DFT-PBE predicts that TiHf2GeSi4 (space group Pm) (+1.2% [010] uniaxial strain) has a volume per atom of 17 Å^3/atom.
PET-MAD-S 1.6 (machine-learned potential) gives Al2YLaO6 (space group R32) (+1% [0001] uniaxial strain) a volume per atom of 11 Å^3/atom.